Within r2SCAN+U, cobalt antimonate (CoSb₂O₆) (P3̄1m) is found to have a Co 3d orbital occupancy per atom of 7.1, a mean energy of the filled cobalt 3d states measured from the valence band edge of -2.21 eV, a Sb 5s orbital occupancy per atom of 0.7, a mean energy of the filled antimony 5s states measured from the valence band edge of -8.24 eV, a Sb 5p orbital occupancy per atom of 1.1 and a mean energy of the filled antimony 5p states measured from the valence band edge of -4.83 eV. Within r2SCAN meta-GGA, FrBO2 (R-3c) is found to have a B 2p orbital occupancy per atom of 1.1, a mean energy of the filled boron 2p states measured from the valence band edge of -4.79 eV, an O 2p orbital occupancy per atom of 5.0 and a mean energy of the filled oxygen 2p states measured from the valence band edge of -2.75 eV. In₈Te₁₂S₃ (C2/c) was studied in r2SCAN+rVV10, where its In 5s orbital occupancy per atom equals 1.1, its mean energy of the filled indium 5s states measured from the valence band edge equals -5.90 eV, its In 5p orbital occupancy per atom equals 1.7, its Te 5s orbital occupancy per atom equals 1.8, its mean energy of the filled tellurium 5s states measured from the valence band edge equals -10.73 eV and its Te 5p orbital occupancy per atom equals 4.2. neptunium tetrafluoride (NpF₄) (C2/c) was studied in r2SCAN+U, where its Np 6d orbital occupancy per atom equals 1.1, its mean energy of the filled neptunium 6d states measured from the valence band edge equals -4.43 eV, its Np 5f orbital occupancy per atom equals 3.5, its mean energy of the filled neptunium 5f states measured from the valence band edge equals -0.80 eV, its F 2p orbital occupancy per atom equals 5.4 and its mean energy of the filled fluorine 2p states measured from the valence band edge equals -3.33 eV. Within r2SCAN meta-GGA, CuV₄S₈ (F4̄3m) is found to have a Cu 3d orbital occupancy per atom of 9.5, a mean energy of the filled copper 3d states measured from the Fermi level of -2.29 eV, a V 3d orbital occupancy per atom of 3.7, a mean energy of the filled vanadium 3d states measured from the Fermi level of -2.45 eV, a S 3p orbital occupancy per atom of 4.6 and a mean energy of the filled sulfur 3p states measured from the Fermi level of -3.36 eV. La3Rh7Pt2 (R-3m) was studied in r2SCAN meta-GGA, where its Pt 5d orbital occupancy per atom equals 8.9 and its mean energy of the filled platinum 5d states measured from the Fermi level equals -3.27 eV. Y₂Ir₃PtSi₄ (P4̄m2) was studied in r2SCAN meta-GGA, where its Si 3p orbital occupancy per atom equals 2.8 and its mean energy of the filled silicon 3p states measured from the Fermi level equals -4.36 eV. Sr₂ZnSbAs (P2₁/m) was studied in r2SCAN+rVV10, where its As 4s orbital occupancy per atom equals 1.8, its mean energy of the filled arsenic 4s states measured from the valence band edge equals -10.21 eV, its As 4p orbital occupancy per atom equals 4.9 and its mean energy of the filled arsenic 4p states measured from the valence band edge equals -1.77 eV. Within r2SCAN+rVV10, H₂SI₂ (P2₁/c) is found to have a H 1s orbital occupancy per atom of 0.6, a mean energy of the filled hydrogen 1s states measured from the valence band edge of -6.00 eV, a S 3p orbital occupancy per atom of 4.3, a mean energy of the filled sulfur 3p states measured from the valence band edge of -4.19 eV, an I 5p orbital occupancy per atom of 5.1 and a mean energy of the filled iodine 5p states measured from the valence band edge of -1.61 eV. Within r2SCAN meta-GGA, LuPtAl (Pnma) is found to have a Lu 5d orbital occupancy per atom of 2.1, a mean energy of the filled lutetium 5d states measured from the Fermi level of -3.13 eV, a Lu 4f orbital occupancy per atom of 14, a mean energy of the filled lutetium 4f states measured from the Fermi level of -5.06 eV, a Pt 5d orbital occupancy per atom of 9.0 and a mean energy of the filled platinum 5d states measured from the Fermi level of -4.16 eV. Cs₂LiMo₃F₁₂ (R3̄m) was studied in r2SCAN+U, where its Cs 5p orbital occupancy per atom equals 6.0, its mean energy of the filled cesium 5p states measured from the valence band edge equals -7.53 eV, its Mo 4d orbital occupancy per atom equals 3.9, its mean energy of the filled molybdenum 4d states measured from the valence band edge equals -2.79 eV, its F 2p orbital occupancy per atom equals 5.7 and its mean energy of the filled fluorine 2p states measured from the valence band edge equals -4.53 eV. Within r2SCAN meta-GGA, Sc₂MgGa₂ (P4/mbm) is found to have a Sc 3d orbital occupancy per atom of 1.9, a mean energy of the filled scandium 3d states measured from the Fermi level of -1.36 eV, a Ga 4s orbital occupancy per atom of 1.3, a mean energy of the filled gallium 4s states measured from the Fermi level of -6.44 eV, a Ga 4p orbital occupancy per atom of 2.8 and a mean energy of the filled gallium 4p states measured from the Fermi level of -2.15 eV.